{"formula": "a-Al2O3/β-Ga2O3(-201)", "case": "O atom (bonded to 3 Al at 1.78 to 1.84 Å; 4.6 Å from the defect's centre; 3.6 Å into the amorphous Al2O3 from the other interface) at an O vacancy (charge +2; 5.4 Å into the amorphous Al2O3 from the interface) in a stack", "xc": "HSE06", "remark": "one small model of the interface; the glass has partly ordered; includes a wider rearrangement of the stack; atoms move off their sites", "IAO partial charge on O in the ground state [e]": -0.90}
{"formula": "amorphous Al2O3 on an amorphous SiO2 substrate", "case": "O atom (bonded to 1 Si at 1.60 Å and 1 Al at 1.74 Å with an angle of 134°; 2.5 Å from the defect's centre; 1.2 Å into the amorphous SiO2 from the interface) at an O vacancy with added H (charge +1; 1.1 Å into the amorphous Al2O3 from the interface) in a stack", "xc": "HSE06", "remark": "one small model of the interface", "IAO partial charge on O in the ground state [e]": -0.95}
{"formula": "HfO2 on (001)-oriented Si", "case": "added O atom (bonded to 1 H at 0.99 Å and 1 Si at 1.64 Å with an angle of 115°; 0.8 Å into the amorphous HfO2 from the interface) at a Si dangling bond (backed by three Si) with added OH (charge 0; 0.5 Å into the amorphous HfO2 from the interface) in a stack", "xc": "HSE06", "remark": "one small model of the interface", "IAO partial charge on O in the ground state [e]": -0.85}
{"formula": "amorphous HfO2 on an amorphous In2O3 substrate", "case": "O atom (bonded to 2 Hf at 2.02 to 2.06 Å and 1 In at 2.04 Å; 3.1 Å from the defect's centre; 1.2 Å into the amorphous HfO2 from the interface) at interstitial H (charge +1; 1.0 Å into the amorphous In2O3 from the interface) in a stack", "xc": "HSE06", "remark": "one small model of the interface", "IAO partial charge on O in the ground state [e]": -0.75}
{"formula": "As-terminated In0.5Ga0.5As(001)/Al2O3 heterostructure", "case": "O atom (bonded to 1 H at 0.96 Å and 2 Al at 1.76 to 1.98 Å; bonded to the added H; 1.3 Å into the amorphous Al2O3 from the interface) at interstitial H (charge +1; 0.3 Å into the amorphous Al2O3 from the interface) in a stack", "xc": "HSE06", "remark": "one small model of the interface; the alloy is an ordered stand-in; includes a wider rearrangement of the stack", "IAO partial charge on O in the ground state [e]": -0.79}
{"formula": "1.5% biaxially compressed SiO2/Si(001)", "case": "added O atom (bonded to 2 Si at 1.62 to 1.65 Å with an angle of 131°; 0.1 Å into the Si from the interface) at interstitial O (charge 0; 0.1 Å into the Si from the interface) in a stack", "xc": "HSE06", "remark": "one small model of the interface", "IAO partial charge on O in the ground state [e]": -0.90}
{"formula": "Hf0.5Zr0.5O2/SiO2 bilayer on (001) silicon", "case": "O atom (bonded to 1 Si at 1.63 Å, 1 Hf at 2.07 Å and 1 Zr at 2.29 Å; 2.3 Å from the defect's centre; 0.3 Å into the amorphous SiO2 from the SiO2/Hf0.5Zr0.5O2 interface nearest the channel's lower face) at an O vacancy (charge 0; 0.1 Å into the amorphous SiO2 from the SiO2/Hf0.5Zr0.5O2 interface nearest the channel's lower face) in a stack", "xc": "HSE06", "remark": "one small model of the interface", "IAO partial charge on O in the ground state [e]": -0.84}
{"formula": "amorphous Al2O3 on bixbyite In2O3(001)", "case": "O atom (bonded to 2 Al at 1.85 to 2.01 Å and 2 In at 2.24 to 2.37 Å; 1.9 Å from the defect's centre; 0.4 Å into the amorphous Al2O3 from the interface) at an O vacancy (charge +2; 0.1 Å into the amorphous Al2O3 from the interface) in a stack", "xc": "HSE06", "remark": "one small model of the interface; includes a wider rearrangement of the stack", "IAO partial charge on O in the ground state [e]": -0.82}
{"formula": "m-HfO2(001)/a-SiO2 heterostructure", "case": "O atom (bonded to 4 Hf at 2.13 to 2.37 Å; 2.1 Å from the defect's centre; 5.2 Å into the monoclinic HfO2 from the interface) at an O vacancy (charge +2; 5.9 Å into the monoclinic HfO2 from the interface) in a stack", "xc": "HSE06", "remark": "one small model of the interface", "IAO partial charge on O in the ground state [e]": -0.84}
{"formula": "amorphous ZrO2 on an amorphous Al2O3 substrate", "case": "O atom (bonded to 4 Zr at 2.15 to 2.33 Å; 2.3 Å from the defect's centre; 5.9 Å into the amorphous ZrO2 from the interface) at an O vacancy (charge 0; 5.7 Å into the amorphous ZrO2 from the interface) in a stack", "xc": "HSE06", "remark": "one small model of the interface; includes a wider rearrangement of the stack", "IAO partial charge on O in the ground state [e]": -0.79}
{"formula": "a-Al2O3/1L-WSe2 heterostructure", "case": "O atom (bonded to 2 H at 1.00 to 1.01 Å and 1 Al at 1.99 Å; 2.3 Å from the defect's centre; 1.0 Å into the amorphous Al2O3 from the interface) at an O dangling bond (backed by one Al) (charge -1; 1.4 Å into the amorphous Al2O3 from the interface) in a stack", "xc": "HSE06 on HSE06+D3(BJ) geometries", "remark": "one small model of the interface; includes a wider rearrangement of the stack; a bond of the stack has broken", "IAO partial charge on O in the ground state [e]": -0.74}
{"formula": "amorphous Hf0.5Zr0.5O2 on amorphous SiO2", "case": "O atom (bonded to 2 Hf at 2.04 to 2.21 Å and 1 Zr at 2.06 Å; 5.1 Å from the defect's centre; 2.8 Å into the amorphous Hf0.5Zr0.5O2 from the interface) at an O vacancy (charge -2; 5.6 Å into the amorphous Hf0.5Zr0.5O2 from the interface) in a stack", "xc": "HSE06", "remark": "one small model of the interface; includes a wider rearrangement of the stack", "IAO partial charge on O in the ground state [e]": -0.80}
{"formula": "amorphous HfO2 on amorphous InGaZnO4", "case": "O atom (bonded to 2 Zn at 1.90 Å and 1 In at 2.01 Å; 2.5 Å from the defect's centre; 0.3 Å into the amorphous InGaZnO4 from the interface) at an O vacancy (charge 0; 2.4 Å into the amorphous InGaZnO4 from the interface) in a stack", "xc": "HSE06", "remark": "one small model of the interface; includes a wider rearrangement of the stack; atoms move off their sites", "IAO partial charge on O in the ground state [e]": -1.14}
{"formula": "HfO2/SiO2 on strained Si0.5Ge0.5(001) with the in-plane lattice constant of Si", "case": "O atom (bonded to 2 Si at 1.65 to 1.66 Å with an angle of 139°; 2.3 Å from the defect's centre; 0.1 Å into the Si0.5Ge0.5 from the Si0.5Ge0.5/SiO2 interface at the channel's upper face) at a Si dangling bond (backed by one Ge, one O and one Si) with added Cl (charge 0; 0.2 Å into the Si0.5Ge0.5 from the Si0.5Ge0.5/SiO2 interface at the channel's upper face) in a stack", "xc": "HSE06", "remark": "one small model of the interface; the alloy is an ordered stand-in", "IAO partial charge on O in the ground state [e]": -0.88}
{"formula": "SiO2/GaN(1-100) interface", "case": "O atom (bonded to 1 Si at 1.60 Å and 1 Ga at 1.84 Å with an angle of 124°; 3.5 Å from the defect's centre; 0.7 Å into the amorphous SiO2 from the interface) at an N vacancy with added 2 H (charge 0; spin moment 1 μB; 0.3 Å into the amorphous SiO2 from the interface) in a stack", "xc": "HSE06", "remark": "one small model of the interface; atoms move off their sites; a lower structure may be missing", "IAO partial charge on O in the ground state [e]": -0.87}
{"formula": "4H-SiC with a nitrided SiO2 dielectric on its polar faces", "case": "O atom (bonded to 3 Si at 1.72 to 1.83 Å; 4.4 Å from the defect's centre; 3.5 Å into the amorphous SiO2 from the interface at the C face (000-1) of 4H-SiC) at an O vacancy (charge +2; 4.3 Å into the amorphous SiO2 from the interface at the C face (000-1) of 4H-SiC) in a stack", "xc": "HSE06", "remark": "one small model of the interface; atoms move off their sites", "IAO partial charge on O in the ground state [e]": -0.85}
{"formula": "a-SiO2/β-Ga2O3(-201)", "case": "O atom (bonded to 2 Si at 1.62 Å with an angle of 165°; 5.5 Å from the defect's centre; 4.3 Å into the amorphous SiO2 from the interface) at an O vacancy (charge 0; 1.3 Å into the amorphous SiO2 from the interface) in a stack", "xc": "HSE06", "remark": "one small model of the interface", "IAO partial charge on O in the ground state [e]": -0.92}
{"formula": "amorphous HfO2 on an amorphous InGa3Zn2O8 substrate", "case": "O atom (bonded to 1 Zn at 1.93 Å and 2 Hf at 2.02 to 2.15 Å; 3.5 Å from the defect's centre; 1.9 Å into the amorphous HfO2 from the interface) at an O vacancy (charge 0; 1.1 Å into the amorphous HfO2 from the interface) in a stack", "xc": "HSE06", "remark": "one small model of the interface", "IAO partial charge on O in the ground state [e]": -0.93}
{"formula": "La-doped HfO2/SiO2 gate stack on Si(001)", "case": "O atom (bonded to 1 H at 1.00 Å, 2 Hf at 2.15 to 2.17 Å and 1 La at 2.49 Å; bonded to the added H; 2.2 Å into the amorphous HfO2 from the SiO2/HfO2 interface nearest the channel's upper face) at an O vacancy with added H (charge +3; 2.2 Å into the amorphous HfO2 from the SiO2/HfO2 interface nearest the channel's upper face) in a stack", "xc": "HSE06", "remark": "one small model of the interface; includes a wider rearrangement of the stack; atoms move off their sites; the passivant doesn't stay bonded at the defect", "IAO partial charge on O in the ground state [e]": -0.73}